{"compound": "monoclinic Cr3HO6", "space_group": "No. 8", "method": "r²SCAN+U", "formation energy [eV per atom]": -2.01}
{"compound": "Zr4MnBi2", "space_group": "I4/mcm", "method": "r2SCAN", "magnetic moment [μB per atom]": 0.00}
{"compound": "orthorhombic F5KMgTl2", "space_group": "No. 71", "method": "r2SCAN", "electrons per atom (filled shells, K 3p)": 6.0, "band centre from the valence band top (filled shells, K 3p) [eV]": -11.00, "electrons per atom (filled shells, Tl 6s)": 1.8, "band centre from the valence band top (filled shells, Tl 6s) [eV]": -2.25, "electrons per atom (filled shells, Tl 6p)": 0.5, "band centre from the valence band top (filled shells, Tl 6p) [eV]": -2.79}
{"compound": "triclinic C9H10ClN3O", "space_group": "No. 2", "method": "r²SCAN+rVV10 shifted to the HSE06 gap", "refractive index at 589 nm (at 32° from b)": 1.63, "refractive index at 589 nm (at 36° from a)": 1.78, "refractive index at 589 nm (at 55° from a)": 1.90}
{"compound": "tetragonal O12P4Tl2Yb", "space_group": "No. 82", "method": "r2SCAN", "electrons per atom (filled shells, Yb 4f)": 13.9, "band centre from the valence band top (filled shells, Yb 4f) [eV]": -0.06, "electrons per atom (filled shells, P 3p)": 0.8, "band centre from the valence band top (filled shells, P 3p) [eV]": -9.40, "electrons per atom (filled shells, O 2p)": 4.5, "band centre from the valence band top (filled shells, O 2p) [eV]": -7.71}
{"compound": "tetragonal Ir3PdSc4", "space_group": "No. 123", "method": "r2SCAN", "states at the Fermi level per eV per atom of its element (Sc 3d)": 0.28, "states at the Fermi level per eV per atom of its element (Ir 5d)": 0.36, "states at the Fermi level per eV per atom of its element (Pd 4d)": 0.23}
{"compound": "monoclinic Al2Br8Cu", "space_group": "No. 12", "method": "HSE06", "calculated least direct gap [eV]": 2.15}
{"compound": "triclinic MgNa3O6Ru2", "space_group": "No. 2", "method": "r2SCAN", "electron mass (at 10° from [110]) [m_e]": 4.3, "electron mass (at 16° from [1−10]) [m_e]": 8.3, "electron mass (at 12° from the normal to the ab plane) [m_e]": 16}
{"compound": "orthorhombic Pt5Y3", "space_group": "No. 63", "method": "r2SCAN", "formation energy [eV per atom]": -1.24}
{"compound": "monoclinic GePt5", "space_group": "No. 12", "method": "r2SCAN", "nearest neighbours (Pt–Ge) [Å]": 2.67, "nearest neighbours (Pt–Pt) [Å]": 2.69}
{"compound": "monoclinic Al4Au2Ba3", "space_group": "No. 12", "method": "r2SCAN", "plasma frequency [eV]": 2.76, "rms Fermi velocity [×10⁵ m/s]": 3.67, "resistivity times mean free path [×10⁻¹⁶ Ω m²]": 26.4, "lowest plasma frequency [eV]": 1.82, "highest plasma frequency [eV]": 3.68, "resistivity times mean free path along best axis [×10⁻¹⁶ Ω m²]": 16.2}
{"compound": "tetragonal Fe2InTi", "space_group": "No. 123", "method": "r2SCAN", "density [g/cm³]": 7.48}
{"compound": "trigonal O6PdTeTi", "space_group": "No. 163", "method": "r2SCAN", "electron effective mass [electron masses]": 9.60}
{"compound": "orthorhombic Ag2Cl4RbTl", "space_group": "No. 23", "method": "r²SCAN+rVV10", "formation energy [eV per atom]": -1.18}
{"compound": "monoclinic Pd4ScSn", "space_group": "No. 12", "method": "r2SCAN", "states at Fermi level with spin-orbit coupling [per eV per atom]": 0.49}
{"compound": "orthorhombic HfMo6Ta", "space_group": "No. 38", "method": "r2SCAN", "states at the Fermi level per eV per atom of its element (Hf 5d)": 0.36, "states at the Fermi level per eV per atom of its element (Ta 5d)": 0.34, "states at the Fermi level per eV per atom of its element (Mo 4d)": 0.45}
{"compound": "tetragonal In3NbZr4", "space_group": "No. 140", "method": "r2SCAN", "quadrupole coupling size (Nb) [MHz]": 24.2, "highest NQR line (Nb) [MHz]": 4.04}
{"compound": "tetragonal CuLaSc2", "space_group": "No. 123", "method": "r2SCAN", "plasma frequency [eV]": 4.27, "rms Fermi velocity [×10⁵ m/s]": 3.72, "resistivity times mean free path [×10⁻¹⁶ Ω m²]": 10.7, "lowest plasma frequency [eV]": 2.88, "highest plasma frequency [eV]": 4.82, "resistivity times mean free path along best axis [×10⁻¹⁶ Ω m²]": 8.66}
{"compound": "tetragonal Bi8Ni3Y4", "space_group": "No. 115", "method": "r²SCAN+rVV10", "unscreened plasma energy of free electrons [eV]": 4.06, "least unscreened plasma energy over polarisations [eV]": 1.69, "lowest plasmon [eV]": 14.80, "sunlight absorbed by an opaque piece [%]": 39, "daylight through a 10 nm film [%]": 34, "width of hyperbolic range [eV]": 0.00}
{"compound": "Pr(NH2SO3)3·2H2O", "space_group": "P-1", "method": "r²SCAN+rVV10", "electrons per atom (filled shells, Pr 5d)": 1.1, "band centre from the valence band top (filled shells, Pr 5d) [eV]": -4.09, "electrons per atom (filled shells, N 2p)": 4.2, "band centre from the valence band top (filled shells, N 2p) [eV]": -4.13, "electrons per atom (filled shells, H 1s)": 0.4, "band centre from the valence band top (filled shells, H 1s) [eV]": -6.50}
{"compound": "tetragonal InYZr2", "space_group": "No. 123", "method": "r2SCAN", "reflectance (450 nm) [%]": 52, "reflectance (550 nm) [%]": 60, "reflectance (633 nm) [%]": 65, "reflectance (650 nm) [%]": 65}
{"compound": "rhombohedral Na4O8TlY3", "space_group": "No. 166", "method": "r2SCAN", "electrons per atom (filled shells, O 2p)": 5.0, "band centre from the valence band top (filled shells, O 2p) [eV]": -1.29}
{"compound": "MgZr2N3", "space_group": "Pnma", "method": "r2SCAN", "mean Bader charge (Mg) [e]": 1.72, "mean Bader charge (Zr) [e]": 2.16, "mean Bader charge (N) [e]": -2.01}
{"compound": "ScGa3Al2", "space_group": "Cmmm", "method": "r2SCAN", "resistivity times mean free path along worst axis [×10⁻¹⁶ Ω m²]": 16.0}
{"compound": "orthorhombic Au3Ca2Ga4", "space_group": "No. 64", "method": "r2SCAN", "nearest neighbours (Au–Ga) [Å]": 2.62, "nearest neighbours (Ca–Ga) [Å]": 3.13}
{"compound": "U2O2Cl4F", "space_group": "Cmmm", "method": "r²SCAN+U", "sizes of spin moments (with spin-orbit coupling, U) [μB]": 1.19}
{"compound": "InSn2", "space_group": "C2/m", "method": "r2SCAN", "permittivity at 633 nm (ε1)": -43, "permittivity at 633 nm (ε2)": 25}
{"compound": "monoclinic Mg3Pt2Si4", "space_group": "No. 12", "method": "r2SCAN", "elastic constant (C11) [GPa]": 183, "elastic constant (C12) [GPa]": 69.0, "elastic constant (C13) [GPa]": 91.8, "elastic constant (C22) [GPa]": 198, "elastic constant (C23) [GPa]": 88.1, "elastic constant (C33) [GPa]": 122}
{"compound": "monoclinic O13P2Te4", "space_group": "No. 14", "method": "r²SCAN+rVV10 shifted to the HSE06 gap", "refractive index at long wavelengths": 2.01, "electronic permittivity": 4.03, "refractive index at 589 nm": 2.06, "birefringence at long wavelengths": 0.055, "birefringence at 589 nm": 0.060, "Abbe number": 28}
{"compound": "rhombohedral GdRbTe2", "space_group": "No. 166", "method": "r²SCAN+rVV10", "distance to the next valence band of its spin [eV]": 0.00}
{"compound": "monoclinic AuCuS3Se", "space_group": "No. 11", "method": "r²SCAN shifted to the HSE06 gap", "calculated onset above band gap [eV]": 0.65, "onset of direct absorption at 10 per μm [eV]": 1.78, "direct absorption at 589 nm [per μm]": 29, "efficiency of an ideal solar cell 0.5 μm thick by direct absorption [%]": 15.1}
{"compound": "monoclinic Br2NpTe2", "space_group": "No. 12", "method": "r²SCAN+rVV10 shifted to the HSE06 gap", "refractive index at long wavelengths": 3.16, "electronic permittivity": 9.95, "refractive index at 589 nm": 2.60, "birefringence at long wavelengths": 0.884, "birefringence at 589 nm": 2.241, "onset of direct absorption at 1 per μm [eV]": 0.94}